First-principles data

Q: What does r2SCAN meta-GGA give for Ca2Pt4GeSi3 (P-4m2)?
A: The average QTAIM charge of Ca is 1.44 e, the average QTAIM charge of Pt is -1.49 e, the average QTAIM charge of Ge is 0.40 e and the average QTAIM charge of Si is 0.89 e.

Q: What does r²SCAN+rVV10 give for Sr2CuZn (R3m)?
A: The average QTAIM charge of Sr is 0.93 e, the average QTAIM charge of Cu is -1.01 e and the average QTAIM charge of Zn is -0.84 e.

Q: What does r2SCAN meta-GGA give for K2Ac2Hf3O10 (I4/mmm)?
A: The average QTAIM charge of K is 0.84 e, the average QTAIM charge of Ac is 2.29 e, the average QTAIM charge of Hf is 2.64 e and the average QTAIM charge of O is -1.42 e.

Task: estimate the r²SCAN+rVV10 result for Nb3TeI6Br (P3m1).
Answer: average QTAIM charge of Nb 1.26 e, average QTAIM charge of Te -0.50 e, average QTAIM charge of I -0.44 e and average QTAIM charge of Br -0.63 e

Task: estimate the r²SCAN+rVV10 result for KZnSb (P-6m2).
Answer: average QTAIM charge of K 0.78 e, average QTAIM charge of Zn 0.15 e and average QTAIM charge of Sb -0.93 e

Q: What does r2SCAN meta-GGA give for La3CoGe2 (Pnma)?
A: The average QTAIM charge of La is 1.28 e, the average QTAIM charge of Co is -0.67 e and the average QTAIM charge of Ge is -1.59 e.

Q: What does r2SCAN meta-GGA give for LiBaGaN2 (C2/m)?
A: The average QTAIM charge of Li is 0.85 e, the average QTAIM charge of Ba is 1.34 e, the average QTAIM charge of Ga is 1.41 e and the average QTAIM charge of N is -1.80 e.

Q: What does r2SCAN meta-GGA give for Zr2Ga (I4/mcm)?
A: The average QTAIM charge of Zr is 0.78 e and the average QTAIM charge of Ga is -1.55 e.

Task: estimate the r2SCAN meta-GGA result for MnPd12Ag3 (P4/mmm).
Answer: average QTAIM charge of Mn 0.99 e, average QTAIM charge of Pd -0.12 e and average QTAIM charge of Ag 0.16 e

Q: What does r²SCAN+rVV10 give for BaP (P-62m)?
A: The average QTAIM charge of Ba is 1.30 e and the average QTAIM charge of P is -1.30 e.

Q: What does r2SCAN meta-GGA give for Zr6NiPb2 (P-62m)?
A: The average QTAIM charge of Zr is 0.94 e, the average QTAIM charge of Ni is -2.22 e and the average QTAIM charge of Pb is -1.71 e.

Q: What does r2SCAN meta-GGA give for Ba3Zn2In2Ge4 (P-3m1)?
A: The average QTAIM charge of Ba is 1.27 e, the average QTAIM charge of Zn is -0.08 e, the average QTAIM charge of In is 0.36 e and the average QTAIM charge of Ge is -1.09 e.

Task: estimate the r²SCAN+U result for Tl3Cu2PdF9 (C2).
Answer: average QTAIM charge of Tl 0.89 e, average QTAIM charge of Cu 1.42 e, average QTAIM charge of Pd 1.30 e and average QTAIM charge of F -0.76 e

Q: What does r2SCAN meta-GGA give for KPt5Ge2 (Immm)?
A: The average QTAIM charge of K is 0.74 e, the average QTAIM charge of Pt is -0.43 e and the average QTAIM charge of Ge is 0.71 e.

Q: What does r2SCAN meta-GGA give for CoNi5 (P-6m2)?
A: The average QTAIM charge of Co is 0.13 e and the average QTAIM charge of Ni is -0.03 e.

Q: What does r²SCAN+rVV10 give for AuICl4 (C2/c)?
A: The average QTAIM charge of Au is 0.83 e, the average QTAIM charge of I is 0.47 e and the average QTAIM charge of Cl is -0.33 e.

Q: What does r²SCAN+rVV10 give for Ag3ZrTe4 (P-43m)?
A: The average QTAIM charge of Ag is 0.00 e, the average QTAIM charge of Zr is 1.68 e and the average QTAIM charge of Te is -0.42 e.

Q: What does r2SCAN meta-GGA give for Cs4KCd3F12 (Im-3m)?
A: The average QTAIM charge of Cs is 0.92 e, the average QTAIM charge of K is 0.88 e, the average QTAIM charge of Cd is 1.54 e and the average QTAIM charge of F is -0.77 e.

Q: What does r2SCAN meta-GGA give for Sc4Cu2ZnGa (R-3m)?
A: The average QTAIM charge of Sc is 1.48 e, the average QTAIM charge of Cu is -1.39 e, the average QTAIM charge of Zn is -1.47 e and the average QTAIM charge of Ga is -1.68 e.

Task: estimate the r2SCAN meta-GGA result for Pd8Ge2Bi (C2/m).
Answer: average QTAIM charge of Pd -0.20 e, average QTAIM charge of Ge 0.53 e and average QTAIM charge of Bi 0.55 e

Q: What does r2SCAN meta-GGA give for Sc2TiPt2In3 (Amm2)?
A: The average QTAIM charge of Sc is 1.58 e, the average QTAIM charge of Ti is 1.43 e, the average QTAIM charge of Pt is -1.82 e and the average QTAIM charge of In is -0.32 e.

Q: What does r²SCAN+rVV10 give for Pb3SbCl3 (P21/m)?
A: The average QTAIM charge of Pb is 0.97 e, the average QTAIM charge of Sb is -0.77 e and the average QTAIM charge of Cl is -0.71 e.

Task: estimate the r2SCAN meta-GGA result for ScInSeS (R3m).
Answer: average QTAIM charge of Sc 1.83 e, average QTAIM charge of In 0.65 e, average QTAIM charge of Se -1.21 e and average QTAIM charge of S -1.28 e

Task: estimate the r²SCAN+rVV10 result for YInS3 (P21/m).
Answer: average QTAIM charge of Y 2.05 e, average QTAIM charge of In 1.41 e and average QTAIM charge of S -1.15 e